Simulation summary

According to MACE-MPA-0 (machine-learned potential), MgPb2Sn2S5 (#160) has an E_f of -0.62 eV/atom.
According to HSE06, the point defect V_{Au}[0] in CaAuAs (#157) (supercell size: 27 atoms, reference: pure elements) (remark: doubtful: it includes the strain energy of another functional's geometry) has a defect formation energy of 0.59 eV.
According to HSE06, Ir3Rh (#123) has a N(E) within ~0.4 eV of EF of 0.740 states/eV per atom.
According to HSE06, a (001)-oriented KTaO3 surface (#15) (10.5-Å-thick slab) has an E_surf of 0.56 J/m².
According to PBEsol, a (110)-oriented LaScZn2 surface (#123) (7.3-Å-thick slab) has a N(E) within ~0.2 eV of EF of 1.009 states/eV per atom.
According to r2SCAN+rVV10, the point defect Sb_{As} in γ-SrRh2As2 (1 in every 10 substituted) has a N(E) within ~0.4 eV of EF of 0.652 states/eV per atom.
According to r2SCAN+SOC, the point defect V_{Sc}[0] (site 3 of 3) in Sc5PtNi4 (#123) (supercell size: 40 atoms, reference: pure elements) (remark: doubtful: it includes the strain energy of another functional's geometry) has a defect formation energy of 2.95 eV.
At the SOGGA level, the (11-20) surface of CuGePS (R3m) (5.6 Å film) shows a work function of 5.23 eV.
At the HSE12 level, the point defect Au_{Zn} in MgAgZn2 (#139) (1 in every 16 substituted) shows a N(E) within ~0.4 eV of EF of 0.230 states/eV per atom.
At the PET-OMat-S (machine-learned potential) level, the point defect V_{S}[0] (site 1 of 2) in a sheet of Sn2S3Te (supercell size: 36 atoms, reference: pure elements) shows a defect formation energy of 1.18 eV.
According to r²SCAN, CaCdZnNAs (P21/m) (remark: doubtful: the cells may differ in a second way, such as a distortion that only some of them made, so their differences needn't come from the stated change) has a crystal density of 5.720 g/cm3, an average nearest-neighbor distance ⟨dNN⟩ of 2.235 Å and a unit cell dimension c of 7.322 Å.
At the PBEsol level, the (11-20) surface of CaAlAsO (P63mc) (3.9 Å film) shows an EA of 2.62 eV.
According to PBEsol+U, the point defect Mg_{V}[0] in Mg2VO3 (#12) (48-atom supercell) has a total spin magnetic moment of the cell of 3 μB and a max. atomic spin moment ms of 2.568 μB.
According to HSE06, the point defect Sb_{Te} in Cu3NbSe3Te (#160) (1 in every 4 substituted) has a calculated largest energy gap near the Fermi level of 1.603 eV and a calculated ε(lowest unoccupied) − ε(highest occupied) of 0.000 eV.
At the LDA level, the (001) surface of SC16 GaAs (Pa-3) (3.5 Å film) (remark: doubtful: it includes the strain energy of another functional's geometry) shows an E_surf of 0.47 J/m². Experiment gives GaAs (F-43m) a surface energy of 0.87 J/m² ((110) face, fracture energy, fracture experiments).
According to HSE06+D3(BJ), Sb4SeTe5 (#10) has a calculated minimum direct band gap of 0.304 eV.
At the HSE06 level, a (11-20)-oriented LiAgC2 surface (#187) (5.6-Å-thick slab) shows an ionization potential (IP) of 6.58 eV.
At the LDA level, Pd3C (#167) (remark: doubtful: it includes the strain energy of another functional's geometry) shows an E_f of 0.17 eV/atom.
According to PBEsol, a (100)-oriented CaPtSiGe2 surface (#107) (17.4-Å-thick slab) has an E_surf of 0.88 J/m².
At the r²SCAN level, the point defect Mo_{Cr}[0] in Mo7Cr (#166) (32-site supercell, μ_Cr at the Cr-rich limit) shows a defect formation energy of -0.65 eV.
At the HSE06 level, a (10-10) film of CaAg2In (~8 Å thick, indexed on the ordered crystal's axes, outermost Ag replaced by Cd) shows a work function of 3.28 eV.
According to r²SCAN, a (11-20)-oriented MgSc2Se surface (#166) (5.4-Å-thick slab) has a N(E) within ~0.2 eV of EF of 1.046 states/eV per atom.
At the PBEsol level, Sr4CaCdPNBi2 (#99) shows a θD^el of 235.6 K.
According to SevenNet-l3i5 (machine-learned potential), Mg4ZnSTe2Se2 (P1) has an E_f of -1.00 eV/atom.